Computed values

crystal & case & theory & remark & result \\
\hline
Sr-doped t-ZrO₂ (P42/nmc, 6.25% cation substitution, 3.12% of O sites vacant for charge compensation, dopants filling successive cation planes normal to the polar-phase c axis) & relaxed lattice, Zr₃₀Sr₂O₆₂ simulation cell & r2SCAN meta-GGA & the same calculation in r2SCAN+rVV10 missed its lab check; the tetragonal cell is distorted, and is tetragonal only on average & mean static permittivity (at fixed strain) 32.9; lowest principal static permittivity (at fixed strain) 28.5; middle principal static permittivity (at fixed strain) 33.7; highest principal static permittivity (at fixed strain) 36.5 \\
gaseous Al2(NHtBu)2Cl4 in the saturated vapor over solid Al2(NHtBu)2Cl4 & molecular solid, P21/c, 2 f.u. per primitive cell, assumed isostructural with the gallium analogue & r²SCAN+rVV10//rev-vdW-DF2 & the same calculation in rev-vdW-DF2 missed its lab check on differences between like compounds; melting and decomposition are ignored; a very soft mode may overstate the entropy and pressure & mole fraction (at the temperature where the vapor pressure is 1 Torr) 1 \\
F₂ adsorbed on a β-Si₃N₄(0001) surface terminated with 6.0 NH₂ nm⁻² and 6.0 NH nm⁻² & coverage 0.67 per nm², reacted: split into NH2F (with NH2 from the surface, unbound) and F (on Si), 1 F-F bond opened & HSE06-D3//r²SCAN+rVV10 & not checked against measurements & reactive adsorption energy from the gas (negative if exothermic) -4.01 eV \\
an O vacancy in a stack of amorphous HfO2 between W(110) electrodes & 4.1 Å from the electrode's outer plane at interface 1, in the amorphous HfO2, at a site bonded to 4 Hf, 8.8×10¹³ per cm² & r2SCAN meta-GGA & one site in one model; includes a wider rearrangement of the stack; only its sign was checked against measurements & shift of the electron barrier (positive if the effective work function rises) -0.28 eV \\